Calculated properties

crystal; symmetry; system; experiment; method; remark; result
triclinic Ge2Se10Sn3; P-1, No. 2; V_Se^{×} center (site 4 of 5), 30-atom cell, μi = μi(pure element); -; optB88-vdW; doubtful: it includes the strain energy of another functional's geometry; formation energy 0.71 eV
Al2BP2As; P3m1; -; -; r²SCAN; -; "lattice constant a 3.708 Å; lattice constant c 18.51 Å"
orthorhombic Bi2CaO4 (010); Fdd2, No. 43; t_film = 8.9 Å; -; BEEF-vdW; -; computed smallest direct gap 2.486 eV
monoclinic S2Sc6SeTe3; C2/m, No. 12; Cl_S center, x_Cl = 16.7%; -; GGA-PBEsol; -; density of states within about 0.4 eV of the Fermi level 0.473 states/eV per atom
triclinic BaO7P2Zn; P-1, No. 2; Rb_Ba center, substituted fraction x = 1/4; -; BEEF-vdW; doubtful: it includes the strain energy of another functional's geometry; substitution energy 5.21 eV
Zr2Ag3PdSn2; Pn-3m; -; -; mBEEF; doubtful: the cell and its end members may not have kept one structure; energy of mixing from ZrPd2Sn and ZrAg2Sn in the Fm-3m structure -8.208 meV/atom
tetragonal AgBi4Pd3Sr2; P-4m2, No. 115; V_Pd^{×} center (5-fold site), 30-atom cell, μi = μi(pure element); -; r2SCAN+D3(BJ)-ATM+SOC; doubtful: it includes the strain energy of another functional's geometry; formation energy 0.51 eV
Ba8Pd3Cu; R-3m; Ni substituting for Pd, 1 in 6; -; vdW-DF3-opt2; -; density of states within about 0.4 eV of the Fermi level 0.779 states/eV per atom
trigonal Ga2Mg3PdY3; P31m, No. 157; Y_i^{×} center, 27-atom cell, μi = μi(pure element); -; r²SCAN; doubtful: a label or description may not fit the structure that was computed; formation energy 2.86 eV
trigonal BaIrO6Sb; P312, No. 149; Sb_i^{×} center, calculated in a cell of 27 atoms; -; r2SCAN+D3(BJ)-ATM; -; "net spin moment of the cell 1 μB; largest spin moment on one atom 0.283 μB"
Ta2Te3; -; 2D sheet; -; HSE06; doubtful; density of states within about 0.4 eV of the Fermi level 0.218 states/eV per atom
orthorhombic BeSeTeZn; Pmm2, No. 25; Te_i^{×} center, 32-atom cell, μi = μi(pure element); -; LDA; doubtful: it includes the strain energy of another functional's geometry; formation energy 2.10 eV
D019 AlTi3; -; Ag_Ti center, substituted fraction x = 1/18; -; r²SCAN; -; computed gap between filled and empty levels 0.000 eV
orthorhombic Ca2CdPt2 (010); Immm, No. 71; t_film = 11.6 Å; -; GGA-PBEsol; -; work function 3.48 eV
orthorhombic La3OZn; Imma, No. 74; C_i^{×} center, 30-atom cell, μi = μi(pure element); -; TM; doubtful: it includes the strain energy of another functional's geometry; formation energy 0.13 eV
As2Se3; C2/m; W substituting for As (3-fold site), 1 in 12; -; MACE-MPA-0 (machine-learned potential); doubtful: it includes the strain energy of another functional's geometry; substitution energy 0.79 eV
cubic CaO8SrY4; F-43m, No. 216; -; -; OFR2; -; formation energy -3.45 eV per atom
V2CdBr6; -; neutral Br vacancy (next to 1 Cd and 2 V) in a sheet, 27-atom cell, from the pure elements; -; GGA-PBEsol; not the ground state; formation energy 2.89 eV
monoclinic Ga2LaSr (010); P2_1/m, No. 11; t_film = 6.5 Å; -; GGA-PBEsol; -; work function 2.96 eV
tetragonal Ge2NbO8Y; I-4m2, No. 119; Ga_Ge center (site 1 of 2), substituted fraction x = 1/8; -; GGA-PBEsol; -; substitution energy 1.60 eV
orthorhombic Mg3O4Zn; Imm2, No. 44; -; -; HSE06; -; volume 11.1 Å³ per atom
orthorhombic BaCuMgSe3; Cmcm, No. 63; S_Se center (4-fold site), substituted fraction x = 1/18; -; MGGAC; -; density of states within about 0.4 eV of the Fermi level 0.658 states/eV per atom
orthorhombic BrO4Rb (100); Pnma, No. 62; t_film = 9.4 Å; -; MGGAC; -; ionization potential 7.71 eV
Hf2TaGe2; P4/mbm; (100) surface, 10.3 Å film; -; optB86b-vdW; -; work function 4.22 eV
tetragonal AgBaFS (100); P4/nmm, No. 129; t_film = 8.4 Å; -; HISS; -; computed band gap 2.76 eV
hexagonal CsH; P-6m2, No. 187; V_H^{×} center, calculated in a cell of 36 atoms; CsH (Fm-3m): band gap = 4.4 eV (at zero pressure); WC; -; "computed widest gap near the Fermi level 2.072 eV; computed gap between filled and empty levels 0.158 eV"
CuAu-ordered CuInS2; P-4m2, No. 115; Ga_In center, substituted fraction x = 1/8; -; r2SCAN+rVV10; -; substitution energy -0.24 eV
tetragonal Au2IrMg3; P4/mmm, No. 123; -; -; v2-sregTM; -; density of states within about 0.2 eV of the Fermi level 0.276 states/eV per atom
Ti4CrPd3; P4/mmm; -; -; r²SCAN; without LO-TO splitting; highest zone-center phonon frequency 311 cm⁻¹
monoclinic Li5NbO5; C2/c, No. 15; Li_Nb^{×} center, calculated in a cell of 44 atoms; -; HSE06; -; "mean outward shift of the defect site's first shell of neighbours -0.032 Å; largest shift of a host atom 0.621 Å"
orthorhombic Ca2Ni (001); Cmcm, No. 63; t_film = 7.9 Å; -; LDA; -; work function 2.51 eV
FeSi2; Cmce; Ag substituting for Fe (site 2 of 2), 1 in 8; -; TASK; -; computed gap between filled and empty levels 0.000 eV